Simulation summary

| Compound | Symmetry | Case | Theory | Remark | Result |
|---|---|---|---|---|---|
| OH-terminated α-cristobalite SiO$_{2}$(101) with 4.9 OH nm⁻² as single silanols | - | reaction In-O-H* + SiMe3(NMe2) → In-O-SiMe3* + HNMe2 (next cycle's ligand exchange; following O-H* + InMe3 → O-InMe2* + CH4 and then O-InMe2* + H2O → O-InMe(OH)* + CH4 and then O-InMe(OH)* + H2O → O-In(OH)2* + CH4; the grafted In is bonded to one O and one OH of the surface), cell area 1.63 nm² | r2SCAN+rVV10 | the starting surface has a lower form | ΔE$_{ZPE}$ for reactant adsorption before reaction -0.01 eV; zero-point energy correction to the reaction energy (separated reactants to separated products) 0.06 eV |
| amorphous In-Ga-Zn oxide (In:Ga:Zn = 4:2:3) | - | In atom (with a share of the trapped electrons; neighbours O at 2.21, 2.25, 2.25 and 2.35 Å; nearest metal In at 2.86 Å; 1.75 Å from the defect) at an O vacancy (charge 0; the missing O was bonded to 2 In and 1 Zn; nearest metals In at 1.8 Å, Zn at 2.0 Å, In at 2.1 Å, In at 3.5 Å and Ga at 3.5 Å) | r2SCAN meta-GGA | a learned potential made the glass | Δn$_{s}$ in the atomic sphere relative to the same atom without the defect 0.16 |
| HCN on the (100) surface of iridium | - | - | detailed balance with unit sticking on rev-vdW-DF2 | this method missed its lab check on binding energies | log10 k$_{des}$ (s⁻¹) at 200 °C -6.6; log10 k$_{des}$ (s⁻¹) at 300 °C -2.4; log10 k$_{des}$ (s⁻¹) at 400 °C 0.5 |
| Al(C$_{2}$H$_{5}$)$_{3}$* + ZrF$_{4}$* → Al(C$_{2}$H$_{5}$)$_{3}$F* + ZrF$_{3}$* over Al-terminated ZrAl$_{3}$(110) in the D0_23 structure | - | - | harmonic transition-state theory on r2SCAN+rVV10//rev-vdW-DF2 | the same calculation in rev-vdW-DF2 missed its lab check on barriers; the barrier may be too low, as DFT didn't follow the whole path | log10 of the forward rate constant in s⁻¹ at 200 °C, per site at unit coverages -3.7; log10 of the forward rate constant in s⁻¹ at 300 °C, per site at unit coverages -0.4; log10 of the forward rate constant in s⁻¹ at 400 °C, per site at unit coverages 1.8; log10(k$_{rev}$/s⁻¹) at 300 °C, per site at unit coverages 5.2 |
| anatase TiO2 (I41/amd) with Sn on 1.56% of the Ti sites (4.6×10²⁰ cm⁻³) | - | periodic array of neutral dopants, at the undoped r2SCAN lattice, no spin-orbit coupling | TASK on r2SCAN geometries | not checked against measurements | VBM shift upon doping, with host-core alignment -0.004 eV; remaining spectral weight at the top of the valence band 100 %; proportion of the VBM wavefunction residing on Sn 0.0 %; doping-induced conduction band edge shift (aligned at the host cores) 0.025 eV; conduction-band-edge spectral weight after doping 97 %; Sn-projected weight of the conduction-band edge 0.0 % |
| Si vacancy near the interface of a SiO$_{2}$ layer on 4H-SiC(1$\bar{1}$00) | - | site bonded to 3 C + 1 O, 4H-SiC region, 1.1 Å from interface 2 | HSE06 hybrid DFT | one site in one model; the defect moves or rebonds away from this site; this method missed its lab check | isotropic hyperfine constant a$_{iso}$ for C$\bar{1}$3 on the atom carrying the most spin, charge state +1 123.5 MHz |
| oxygen interstitial (O_i) in amorphous In$_{2}$O$_{3}$ | - | where at net charge 0 the defect is a peroxide dumbbell, its two O ends bound to In at 2.12/2.20 Å and 2.17/2.21 Å respectively | HSE06 hybrid DFT | a learned potential made the glass; not checked against measurements, and a related check on crystals missed; the RPA puts such levels lower in energy; one site in one model; includes a lasting rearrangement of the glass | (0/2−) charge transition level below the CBM 0.66 eV |
| GeSe in non-crystalline form | - | reaction Ge-Se + HCl → Ge-Cl + H-Se of one molecule with one Ge-Se bond, one scissile bond of 2.55 Å selected for a low-lying transition state, with 2 Se around the target Ge and 2 Ge around the leaving Se, whose other bond is at 107° to it | transition-state theory on r2SCAN+rVV10 | not checked against measurements; a learned potential made the glass; may be several orders of magnitude too high; the attacked bond doesn't fully break; no tunnelling or back reaction | log10 of the rate constant in s⁻¹ from the pre-reaction complex at 25 °C 8.9; log10 of the reaction rate per bond in s⁻¹ at 25 °C, in equilibrium with the gas at 1 bar 0.5 |
| antipolar orthorhombic (Pbca) HfO2 with Y on 6.25% of the cation sites and compensating vacancies on 1.56% of the O sites | - | clamped to the polar phase's (111) plane at 0% biaxial strain, in its own lowest orientation, one quasi-random Hf30Y2O63 cell | DFT (PBEsol) | not checked against measurements | computed band-gap energy (counting any defect levels) 3.90 eV |
| Cl at the (21$\bar{3}$1) twin boundary in hcp Ru | - | solute concentration at the boundary of 1 atom/0.93 nm² | r2SCAN meta-GGA | this method missed its lab check | segregation energy at the most stable site, relative to a substitutional site in bulk Ru (negative = favorable segregation) -2.43 eV |
| Fe_3 cluster adsorbed on Rh(111) | - | lowest-energy flat-lying configuration | DFT (PBEsol) | - | minimum Fe-Fe interatomic distance in the cluster 2.42 Å; min. distance to a surface rhodium atom 2.42 Å; net Bader charge of the cluster 0.99 e; Hirshfeld-partitioned net spin moment on the supported cluster 9.3 μ_B; adhesion energy relative to the free cluster frozen in its supported geometry (positive = bound) 9.23 eV |
| β-Ga2O3 | C2/m | C on O's site next to S on O's site, charge +1, spin 1/2, on the O site with 3 Ga at a mean 1.91 Å and the O site with 3 Ga at a mean 1.91 Å, about C1 symmetry, nucleus: Ga with 5 O at 1.92 to 2.09 Å and 1 S at 2.35 Å, 3.32 Å from the atom with the most spin | PBEsol on HSE06 geometries | this charge is never the stable one | ⁶⁹Ga quadrupole coupling constant 6.91 MHz; Voronoi atomic spin population ρ 0.012 electrons |
| indium gallium oxide (amorphous, 1 In per 2 Ga) | - | Ga atom (bonded to 4 O; to 5 O without the defect; 2.52 Å from the defect) at an O vacancy (charge +2; the missing O was bonded to 1 In and 2 Ga; nearest metals In at 2.4 Å, Ga at 2.5 Å, Ga at 2.6 Å, Ga at 2.8 Å and Ga at 3.2 Å) | LAK on r2SCAN geometries | such values missed their lab check; a learned potential made the glass; includes a lasting rearrangement of the glass | ⁷¹Ga quadrupolar coupling constant C_Q 23.8 MHz |
| O vacancy with added NH near the interface of amorphous HfO$_{2}$ on amorphous InGaZn$_{4}$O$_{7}$ | - | at a depth of 0.2 Å in amorphous HfO$_{2}$ from interface 1 | HSE06 hybrid DFT | one site in one model; the passivant doesn't stay bonded at the defect; the defect moves or rebonds away from this site; a nearby site is lower; a lower state of another sort isn't counted; includes a wider rearrangement of the stack; this method missed its lab check | (+5/+4) charge transition level above the VBM of amorphous InGaZn$_{4}$O$_{7}$ 1.08 eV |
| cristobalite-like germanium diselenide | I$\bar{4}$2d, No. 122 | boron at an interstitial site | HSE06 hybrid DFT | a lower state may be missing; the host's gap may be too narrow; this method missed its lab check | (−/3−) charge transition level above the VBM 2.10 eV; (−/3−) charge transition level below the CBM 0.35 eV |
| Aurivillius-phase SrBi2Ta2O9 | Cmc21 | Hf on Sr's site | HSE06 hybrid DFT | - | shortest Hf–O bond length, q = +2 2.11 Å; distance of the Hf atom from the lattice site, charge +2 0.32 Å |
| indium gallium oxide (amorphous, 2 In per 1 Ga) | - | O atom (bonded to 3 In and 1 Ga; 3.39 Å from the defect) at an O vacancy holding one H (charge +1; as H on metal; the missing O was bonded to 1 In and 2 Ga; nearest metals In at 1.6 Å, Ga at 1.9 Å, Ga at 3.2 Å, In at 3.2 Å and Ga at 3.3 Å) | HSE06 on r2SCAN geometries | such values missed their lab check; a learned potential made the glass; includes a lasting rearrangement of the glass | ¹⁷O C_Q 2.40 MHz |
| gaseous BH2(PH3) | - | name: dihydrido(phosphine)boron | binary-encounter-Bethe (BEB) theory on G0W0 levels//ωB97X-D3(BJ) | not checked against measurements | total electron impact ionisation cross-section at 50 eV 8.25 Å²; total electron impact ionisation cross-section at 70 eV 8.27 Å²; total electron impact ionisation cross-section at 100 eV 7.67 Å²; total electron impact ionisation cross-section at 200 eV 5.66 Å²; total electron impact ionisation cross-section at 500 eV 3.14 Å²; total electron impact ionisation cross-section at 1000 eV 1.86 Å² |
| gas-phase ligand exchange between Ti(N(CH$_{3}$)$_{2}$)4 and BCl$_{3}$ giving Ti(N(CH$_{3}$)$_{2}$)3Cl and BCl$_{2}$N(CH$_{3}$)$_{2}$ | - | - | r2SCAN-D4//ωB97X-D3(BJ) | not checked against measurements | reaction enthalpy ΔH$_{r}$ (298 K) -174.5 kJ mol⁻¹ |
| amorphous In-Ga-Zn oxide (In:Ga:Zn = 3:1:1) | - | O atom (bonded to 3 In and 1 Ga; 3.95 Å from the defect) at interstitial H (charge -1; as a hydroxyl; nearest metals In at 2.7 Å, In at 2.7 Å, In at 2.7 Å, In at 2.8 Å and Ga at 3.1 Å) | r2SCAN meta-GGA | not checked against measurements; a learned potential made the glass; metals trap two of the electrons, and in HSE06 such forms are almost never as stable as charge +1; includes a lasting rearrangement of the glass; without the cell's charged background, about 0.2 eV higher per unit of positive charge; with the core hole its sign may differ | initial-state O 1s core-level binding energy shift relative to the O average in the defect-free film 0.20 eV; O 1s binding energy shift in the initial-state approximation, relative to the same atom without the defect 0.08 eV |
| O monovacancy close to the am-SiO$_{2}$/beta-Ga$_{2}$O$_{3}$(010) heterointerface | - | 5.8 Å from interface 1 in a-SiO$_{2}$, coordinated by 2 Si | r2SCAN meta-GGA | one site in one model; shallow levels aren't counted; includes a wider rearrangement of the stack | most stable charge state q with Fermi level at the valence-band maximum of β-Ga$_{2}$O$_{3}$ 2 e; equilibrium charge state for E$_{F}$ at E$_{C}$ of β-Ga$_{2}$O$_{3}$ 0.00 e |
| O$_{3}$ on the monoclinic ZrO$_{2}$($\bar{1}$11) facet, hydroxylated with 2.3 terminal and 2.3 bridging OH per nm² and carrying 2.3 H$_{2}$O per nm² | - | molecularly adsorbed at 0.75 per nm² | rev-vdW-DF2//r2SCAN+rVV10 | not checked against measurements | adsorption energy (negative if bound) -0.70 eV |
| β-Si3N4(0001) with 6.0 NH2 and 6.0 NH per nm² | - | band of the N-H stretch of NH bonded to Hf and Si (one mode per cell) at the reacting site after the step N-H* + N-Hf(NH2)3* → (N)2Hf(NH2)2* + NH3 (earlier: HfCl4 binds at N-H and loses Cl as HCl, then NH3 replaces the grafted group's Cl with NH2, releasing HCl (three times)), 1.5 nm² cell | rev-vdW-DF2 | not checked against measurements; the product may have lower forms | IR intensity per cell from the dynamic dipole normal to the surface 0.0 km/mol |
| Ru diffusion within the Σ5 symmetric tilt grain boundary with (210) boundary plane and [001] tilt axis in fcc Cu | - | - | RPBE | the same calculation in r2SCAN missed its lab check | migration energy of the substitutional ruthenium–copper vacancy complex along [001] 0.52 eV; migration energy of the substitutional ruthenium–copper vacancy complex along [1$\bar{2}$0] 0.63 eV; ruthenium interstitial or interstitialcy migration barrier in the [001] direction 0.93 eV; ruthenium interstitial or interstitialcy migration barrier in the [1$\bar{2}$0] direction 1.21 eV |